Q: What does r2SCAN on HSE06 geometries give for Co(Ga) in Ga1 In1 O4 Zn1 in P2/m (Ga and Zn ordered in rows, charge 0, spin 2, about Cs symmetry, nucleus: Ga with 5 O at 1.88 to 2.10 Å, 3.08 Å from the atom with the most spin) (remark: the isotropic part lacks core polarization; in a test radical the isotropic part was over 25% off the all-electron value)?
A: The isotropic hyperfine parameter a(⁶⁹Ga) is -11.1 MHz and the axial hyperfine coupling constant b of ⁶⁹Ga (with A∥ = a + 2b) is 0.42 MHz.

Task: estimate the PBEsol result for 1T'-TaTe2 in C2/m (r2SCAN structure, axes b < c < a) (remark: without dispersion, so weakly bound layers or chains may lie too far apart).
Answer: average Fermi velocity 3.86 ×10⁵ m/s

Task: estimate the HSE06 result for Zn(Y) in rhombohedral YOF (with the pure elements as reservoirs) (remark: a hybrid suits this metal reservoir poorly; not checked against measurements).
Answer: defect formation enthalpy with the Fermi energy at midgap 6.64 eV, most stable charge state with the Fermi level at midgap -1 e, defect formation energy at the valence band maximum (q = +1) 6.87 eV and defect formation energy at the valence band maximum (q = -1) 9.96 eV

Task: estimate the optB88-vdW//rev-vdW-DF2 result for the reaction Al(N(CH3)2)2(CH3O)* → Al(N(CH3)2)(CH3O)* + N(CH3)2* on Al-terminated Al3Ta(110) (remark: this method puts whole depositions too far uphill).
Answer: ΔE_rxn (species adsorbed separately) 0.58 eV

Task: estimate the LAK on r2SCAN geometries result for an O atom (bonded to 1 Ga and 3 Zn at 1.86 to 2.21 Å) in amorphous Ga-Zn oxide (Ga:Zn = 1:2) (defect-free, quenched sample 2) (remark: such values missed their lab check; a learned potential made the glass).
Answer: ¹⁷O quadrupolar coupling constant C_Q 1.77 MHz

Q: What does r2SCAN+rVV10 give for the reaction O-H* + MoCl5 → O-MoCl4* + HCl at a full inhibitor layer of (dimethylamino)trimethylsilane (bound by SiMe3(NMe2) + H* → SiC3H9* + C2H7N; 2.7 per nm²) on amorphous Al2O3 surface bearing 7.2 OH groups per nm² (1.11 nm² cell) (remark: not checked against measurements; one patch of a glass that a learned potential made; the slab has a lower form)?
A: The E_TS relative to the separated reactants is 0.52 eV, the reaction barrier from the adsorbed state is 1.19 eV, the inhibitor-induced shift in transition-state energy (inhibited minus uninhibited surface, each at its best site) is 1.83 eV, the ΔE, separated reactants → adsorbed products is 0.14 eV and the E(separated products) − E(separated reactants) is -0.26 eV.

Q: What does ωB97M-V/C-PCM//B3LYP-D4 give for the reaction of Si(OH)3–OSi(OH)F2 (model compound for SiO2) with HF and the H3O⁺ ion that cleaves the Si–O linkage in water (3 further explicit waters, etchant at 1 mol/L, its parts already together, associative path) (remark: this method missed its lab check; the change with temperature is unreliable)?
A: The log₁₀(k_TST/s⁻¹) per bond (80 °C, [preassociated etchant] = 1 M) is 0.6.

Task: estimate the LAK on r2SCAN geometries result for an In atom (bonded to 6 O; 3.39 Å from the defect) at interstitial H (charge +1; as a hydroxyl; nearest metals In at 2.5 Å, In at 2.6 Å, Zn at 2.8 Å, In at 3.1 Å and Ga at 3.3 Å) in amorphous In-Ga-Zn oxide (In:Ga:Zn = 10:1:1) (remark: such values missed their lab check, which had only other elements; a learned potential made the glass).
Answer: ¹¹⁵In NQCC (C_Q) 182 MHz

Task: estimate the r2SCAN on r2SCAN+rVV10 geometries result for an unsupported (001) nanosheet comprising 6 cationic layers of orthorhombic Pca21-Hf0.5Zr0.5O2 (polar axis c, Hf and Zr in alternate planes, 1×2 cell, with 2 × (OH⁻ added on the positive face and H⁺ added on the negative face), doped with 1 Ti for Hf per 53 Å² cell, dopants in the outermost cation layer at the polarization's positive face) (remark: not checked against measurements; sensitive to the arrangement of H).
Answer: dopant-induced shift in the vacuum-level step ΔE_vac (P+ surface minus P− surface) -0.10 eV

Task: estimate the transition-state theory on HSE06-D3(BJ)//r2SCAN+rVV10 result for the reaction O-H* + AlMe2(OiPr) → O-AlMe(OiPr)* + CH4 (AlMe2(OiPr) = isopropoxodimethylaluminium) at a full inhibitor layer of bis(dimethylamino)dimethylsilane (bound by SiMe2(NMe2)2 + H* → SiC4H12N* + C2H7N; 2.1 per nm²), less one molecule per cell, on amorphous SiO2 with 4.1 OH per nm² (1.45 nm² cell, gas at 10 Pa) (remark: not checked against measurements; one patch of a glass that a learned potential made; the reference layer relaxed to a lower form; the slab has a lower form; with estimated vibrations).
Answer: log k (base 10, k in s⁻¹) for the surface reaction from the adsorbed state at 250 °C 0.7

Q: What does LAK ΔSCF on r2SCAN geometries give for a Zn atom (neighbours O at 1.97, 2.03, 2.07 and 2.19 Å; H at 1.86 Å; nearest metal Zn at 2.96 Å; 1.79 Å from the defect) at an O vacancy holding one H (charge +1; as H on metal; the missing O was bonded to 2 In and 2 Zn; nearest metals Zn at 1.8 Å, In at 2.2 Å, Zn at 2.6 Å, In at 3.1 Å and Ga at 3.1 Å) in amorphous indium gallium zinc oxide with an atomic ratio of In:Ga:Zn = 3:1:1 (remark: not checked against measurements; a learned potential made the glass; without the cell's charged background, about 0.2 eV higher per unit of positive charge)?
A: The Zn 2p BE shift vs. mean Zn BE of the defect-free film is 0.17 eV.

Q: What does r2SCAN on r2SCAN+rVV10 geometries give for the reaction Si-Si + NH3 → Si-NH2 + H-Si of one molecule with one Si-Si bond in hydrogenated amorphous silicon, with 10% H (modelled as H12Si108) (at the bond with the lowest transition state found) (remark: barely checked against measurements; a learned potential made the glass; probably about 0.2 eV too low, to judge by coupled cluster on molecules; includes the molecule's move from another atom, where it may react more easily)?
A: The ΔE‡ relative to the molecule's lowest minimum beside the bond is 1.83 eV.